Simulation summary

r²SCAN+rVV10 run on clean Ru(0001), reaction Ru(tmm)(CO)3 → Ru(tmm)(CO)2* + CO* (Ru(tmm)(CO)3 = tricarbonyl(trimethylenemethane)ruthenium) at a full inhibitor layer of pentanenitrile (bound by BuCN → C5H8N* + ½ H2; 2.5 per nm²), less one molecule per cell,, slab cell with a surface area of 1.57 nm² (remark: an unconfirmed saddle; the inhibitors move aside, over an unknown barrier) finished: Bader partial charge on the reacting C atom in the transition-state structure = 0.73 e
r²SCAN+rVV10 run on clean W(110), reaction HfCp2Cl2 → C10H9Cl2Hf* + H* (by C-H scission; HfCp2Cl2 = dichlorobis(cyclopentadienyl)hafnium) at a full inhibitor layer of bis(dimethylamino)dimethylsilane (bound by SiMe2(NMe2)2 → SiC4H12N* + C2H6N*; 1.3 per nm²), slab cell with a surface area of 1.48 nm² (remark: the inhibitors move aside, over an unknown barrier) finished: Bader partial charge on the reacting C atom in the transition-state structure = -0.31 e, Bader partial charge on the reacting H atom in the transition-state structure = -0.10 e
r²SCAN+rVV10 run on clean Cu(111), reaction SiPh(OMe)3 → C9H13O3Si* + H* (by C-H scission; SiPh(OMe)3 = trimethoxy(phenyl)silane), slab cell with a surface area of 1.48 nm² finished: Bader partial charge on the reacting C atom in the transition-state structure = 0.33 e, Bader partial charge on the reacting H atom in the transition-state structure = -0.10 e
r²SCAN+rVV10 run on clean TiN(100), reaction Ru(EtCp)2 → C14H17Ru* + H* (by C-H scission, on the surface's metal atoms; Ru(EtCp)2 = bis(ethylcyclopentadienyl)ruthenium) at a full inhibitor layer of 1,3-dimethylimidazol-2-ylidene (bound by IMe → C5H7N2* + ½ H2; 3.4 per nm²), slab cell with a surface area of 1.78 nm² finished: Bader partial charge on the reacting C atom in the transition-state structure = -0.32 e, Bader partial charge on the reacting H atom in the transition-state structure = 0.29 e
r²SCAN+rVV10 run on clean Pt(111), reaction Hf(NMe2)4 → C8H23HfN4* + H* (by C-H scission; Hf(NMe2)4 = tetrakis(dimethylamido)hafnium) at a full inhibitor layer of aniline (bound by aniline → aniline*; 1.8 per nm²), less one molecule per cell,, slab cell with a surface area of 1.67 nm² finished: Bader partial charge on the reacting C atom in the transition-state structure = 0.58 e, Bader partial charge on the reacting H atom in the transition-state structure = -0.02 e
r²SCAN+rVV10 run on hydroxylated monoclinic ZrO2(-111) surface with a bridging OH density of 4.5 nm⁻², reaction O-Zr(NMe2)3* + O3 → O-Zr(NMe2)2(NMeCH2-OOOH)* (oxidant's insertion; following O-H* + Zr(NMe2)4 → O-Zr(NMe2)3* + HNMe2; the grafted Zr is bonded to two O of the surface), lateral cell area of 1.33 nm² finished: q_Bader of the reacting C atom at the TS = 0.37 e, q_Bader of the reacting H atom at the TS = 0.33 e
r²SCAN+rVV10 run on H-covered diamond(111), reaction H(g) + H* → H2(g) (abstraction by a radical) at a surface C atom, lateral cell area of 0.88 nm² finished: q_Bader of the reacting C atom at the TS = -0.09 e
r²SCAN+rVV10 run on a-Si3N4 with an areal density of 4.3 per nm² for NH2 and 4.3 per nm² for NH, reaction N-[C4H8O]* + Hf(NMe2)4 → N-Hf(NMe2)3* + [C4H8O]NMe2* (Hf(NMe2)4 = tetrakis(dimethylamido)hafnium) at a full inhibitor layer of butanal (bound by butanal → C4H8O*; 0.9 per nm²), slab cell with a surface area of 1.16 nm² (remark: one patch of a glass that a learned potential made; the slab has a lower form) finished: Bader partial charge on the reacting C atom in the transition-state structure = 0.82 e, Bader partial charge on the reacting Hf atom in the transition-state structure = 2.50 e
r²SCAN+rVV10 run on 4H-SiC(0001) that is otherwise covered with H, reaction SiCl2(g) + CH3* → CH2(SiHCl2)* (insertion in a surface bond) at a surface Si atom, Si-H at a neighbouring site, 0.98 nm² periodic surface cell finished: q_Bader of the reacting C atom at the TS = -1.09 e, q_Bader of the reacting H atom at the TS = -0.35 e, q_Bader of the reacting Si atom at the TS = 2.16 e
r²SCAN+rVV10 run on bare Mo(110), reaction Ru(tmm)(CO)3 → C7H5O3Ru* + H* (by C-H scission; Ru(tmm)(CO)3 = tricarbonyl(trimethylenemethane)ruthenium) at a full inhibitor layer of ethanol (bound by EtOH → C2H5O* + ½ H2; 5.9 per nm²), 1.54 nm² cell (remark: an unconfirmed saddle; the inhibitors move aside, over an unknown barrier) finished: Bader partial charge on the reacting C atom in the transition-state structure = -0.56 e, Bader partial charge on the reacting H atom in the transition-state structure = -0.15 e
r²SCAN+rVV10 run on bare C54-TiSi2(001), reaction pyridine → C5H4N* + H* (by C-H scission), 1.57 nm² cell (remark: other bonds change too; the slab has a lower form) finished: Bader partial charge on the reacting C atom in the transition-state structure = -0.21 e, Bader partial charge on the reacting H atom in the transition-state structure = -0.17 e
r²SCAN+rVV10 run on clean Ir(111), reaction Me* → CH2* + H* (ligand's decomposition on a metal; following CH4 → Me* + H), lateral cell area of 1.02 nm² finished: q_Bader of the reacting C atom at the TS = -0.25 e, q_Bader of the reacting H atom at the TS = 0.02 e
r²SCAN+rVV10 run on amorphous SiO2 surface bearing 4.1 OH groups per nm², reaction [C2H2O2]H* + RuO4 → [C2H2O2]ORuO2(OH)* at a full inhibitor layer of acetic acid (bound by AcOH + OH* → C2H3O2* + H2O; 3.4 per nm²), less one molecule per cell,, slab cell with a surface area of 1.45 nm² (remark: one patch of a glass that a learned potential made; the slab has a lower form) finished: Bader partial charge on the reacting C atom in the transition-state structure = -0.10 e, Bader partial charge on the reacting H atom in the transition-state structure = 0.49 e
r²SCAN+rVV10 run on clean Co(0001), reaction AlMe2(OiPr) → C5H12AlO* + H* (by C-H scission; AlMe2(OiPr) = isopropoxodimethylaluminium), slab cell with a surface area of 0.84 nm² finished: Bader partial charge on the reacting C atom in the transition-state structure = -0.74 e, Bader partial charge on the reacting H atom in the transition-state structure = -0.11 e
r²SCAN+rVV10 run on amorphous Al2O3 surface bearing 7.2 OH groups per nm², reaction O-H* + butanal → O-(butanal·H)*, slab cell with a surface area of 1.11 nm² (remark: one patch of a glass that a learned potential made; other bonds change too; the slab has a lower form) finished: Bader partial charge on the reacting C atom in the transition-state structure = 1.01 e